DFT results

Compound	Space group	Method	Remark	Total magnetic moment per atom [μB per atom]
Ti7Si3	P-1	DFT-r2SCAN	-	0.0
GeSb2Po2Te2	R-3m	r2SCAN+rVV10	-	0.0
AcAuSn	F-43m	DFT-r2SCAN	-	0.0
As2O3	P-421c	HSE06+D3	-	0.0
Ir2MnSn	Cmmm	DFT-r2SCAN	-	0.0
ZrCo2Ag	P4/mmm	DFT-r2SCAN	-	0.2
Mg3Pd5Ti3O19	P-1	r2SCAN+U	-	0.0
TiCu3Au2	P4/mmm	DFT-r2SCAN	the magnetic order is undecided	0.0
Pa2CrSi2	Cmcm	DFT-r2SCAN	-	0.0
Ca2Ag2SiO5	P4/nbm	DFT-r2SCAN	-	0.0
CuCoIn2Se5	Pm	r2SCAN+rVV10	-	0.0
HfTcO4	P2/c	DFT-r2SCAN	-	0.0
Ba2Sr2BeO5	Cmcm	DFT-r2SCAN	-	0.0
LaB2	P6/mmm	DFT-r2SCAN	-	0.0
CsCoFeO4	Pna21	DFT-HSE06	-	0.0
Cu4WO5	C2/m	DFT-r2SCAN	-	0.0
Sr2Mo3O5	I4/mmm	DFT-r2SCAN	-	0.0
In3NbS6	R-3m	r2SCAN+rVV10	the magnetic order is undecided	0.1
antiperovskite Ca3SnO	Pm-3m	r2SCAN+rVV10	-	0.0
Li5NbO4	Pmmn	DFT-r2SCAN	-	0.0
Na2Ni3Mn2Sn2O10	P-1	PBE0	-	0.0
CrMoF7	P1	r2SCAN+U+rVV10	-	0.0
NiIn2O5	P42/mbc	r2SCAN+U	-	0.0
TiWS4	P312	r2SCAN+rVV10	-	0.0